Ru2B [P63/mmc, hexagonal], spin-orbit: if heavy by r2SCAN => resistivity at 300 K of a square wire 8 nm wide in r2SCAN, with any correction for spin-orbit coupling 15.8 μΩ cm